First-principles data

We ran r2SCAN+rVV10 with HSE06 band edges on P21/m V2O5(001) on P63/mmc GaS(0001) and found that its valence band step from GaS to V₂O₅ is -2.28 eV and its conduction band step from GaS to V₂O₅ is -1.73 eV.
When the MoTe₂ (0001) [P6₃/mmc]/Ca₂ZnN₂ (001) [I4/mmm] heterojunction is calculated with r2SCAN+rVV10 with HSE06 band edges, the valence band step from Ca₂ZnN₂ to MoTe₂ is -0.498 eV and the conduction band step from Ca₂ZnN₂ to MoTe₂ is -0.888 eV.
When the BiVO₄ (010) [C2/c]/TaON (100) [P2₁/c] heterojunction is calculated with r2SCAN+rVV10 with HSE06 band edges, the valence band step from TaON to BiVO₄ is -0.545 eV and the conduction band step from TaON to BiVO₄ is -0.484 eV.
When the In₂Si₂O₇ (010) [C2/m]/PbTe (110) [Fm-3m] heterojunction is calculated with r2SCAN+rVV10 with HSE06 band edges, the valence band step from PbTe to In₂Si₂O₇ is -3.29 eV and the conduction band step from PbTe to In₂Si₂O₇ is 1.10 eV.